Calculated properties

bare Si(001) slab with the (2×1) reconstruction, band of the antisymmetric deformation of CH3 bonded to Si (2 modes per cell) at the reacting site after the step SiH3CH3(g) → SiH2CH3* + H* (at neighbouring atoms of two dimers in one row (bare Ge and bare Ge)), 2.4 nm² supercell; rev-vdW-DF2 (remark: not checked against measurements; the product may have lower forms); I_IR per cell (E ⊥ surface): 0.1 km/mol
amorphous SiO2 with a surface OH density of 4.1 nm⁻², band of the symmetric C-H stretch of CH3 bonded to N (2 modes per cell) at the reacting site after the step O-H* + SiMe2(NMe2)2 → O-SiMe(NMe2)2* + CH4, 1.5 nm² supercell; rev-vdW-DF2 (remark: not checked against measurements; one small patch, and a learned potential made the glass; the product may have lower forms); I_IR per cell (E ⊥ surface): 36 km/mol